Calculated properties

r²SCAN predicts that Pb on Si's site in 3C-SiC (F-43m) (neutral) has an onsite force constant Φii of the lead atom along any direction of 23.6 eV/Å².